Computed values

rVV10 gives Nb₃TeI₇ (P3m1, trigonal) an average electron effective mass of 0.84 m₀.
rVV10 gives a two-dimensional structure of HfTeHI (R3m, rhombohedral) (1-layer slab) an average electron effective mass of 1.08 m₀.